Calculated properties

Hf3Co2Zn3 (P-62m)
functional: r2SCAN
real part of the dielectric function at 633 nm: 0.25
optical dielectric constant (imaginary part, 633 nm): 21

Lu3As2Se (P-3m1)
functional: r2SCAN
zz component of the As electric-field-gradient tensor in its principal axis system: 1.15 ×10²¹ V/m²
As-site field-gradient asymmetry parameter: 0.00
unsigned quadrupole coupling constant (QCC) of As: 8.63 MHz
frequency of the uppermost As NQR line: 4.31 MHz
zz component of the Se electric-field-gradient tensor in its principal axis system: -1.28 ×10²¹ V/m²
Se-site field-gradient asymmetry parameter: 0.00